Computed values

Compound; System; Theory; Remark; C_Q(¹⁷O) [MHz]
a-InGaZnO4 (cooling rate 3 K/ps); "O atom (bonded to 1 In and 3 Zn; 3.76 Å from the defect) at interstitial H (charge -1; as a hydroxyl; nearest metals Ga at 2.4 Å, Ga at 2.5 Å, Zn at 2.5 Å, Ga at 2.8 Å and In at 2.8 Å)"; LAK on r²SCAN geometries; "such values missed their lab check; a learned potential made the glass; the structure isn't a minimum in HSE06; metals trap two of the electrons, and in HSE06 such forms are almost never as stable as charge +1; includes a lasting rearrangement of the glass"; -2.38